DFT results

With optB88-vdW//r2SCAN+rVV10, we obtain for a full inhibitor layer of aniline (bound by aniline → C6H6N* + H*, opening a bond of the surface) on dried amorphous SiO2, with strained, exposed Si and 1.4 free OH per nm² (1.45 nm² cell, 1.4 molecules per nm²) (remark: r2SCAN+rVV10 missed its lab check on layers' densities and losses; one more molecule would fit; one patch of a glass that a learned potential made; sensitive to the site; the layer with a gap isn't in its best packing; the slab has a lower form) a reaction energy for re-adsorption of the most weakly bound molecule of -2.94 eV.

With r2SCAN+rVV10, we obtain for a full inhibitor layer of hexamethyldisilazane (bound by SiMe3(NHSiMe3) → Si2C6H18N* + ½ H2) on clean W(110) surface (1.48 nm² cell, 2.0 molecules per nm²) (remark: this method missed its lab check on layers' densities and losses; a molecule has in effect broken; other bonds change too) a reaction energy for re-adsorption of the most weakly bound molecule of -1.25 eV.